First-principles data

## In2Co, film with its surfaces parallel to the (101) planes, around 8 angstroms thick, outermost cobalt swapped out for iridium
DFT (r2SCAN) results
remark: doubtful: the cells may be in different spin or electronic states, so their differences needn't come from the stated change
vacuum work function: 4.42 eV

## Ir2CoAl4 in R-3m, (0001) surface, 6.6 Å film
DFT (r2SCAN) results
vacuum work function: 4.44 eV

## Rh2NiAl4 in R-3m, (0001) surface, 6.7 Å film
hybrid DFT (HSE06) results
remark: doubtful
vacuum work function: 4.16 eV

## (101)-oriented GaTa4B surface in P4/mcc, film 9.6 angstroms in thickness
DFT (LDA) results
vacuum work function: 4.13 eV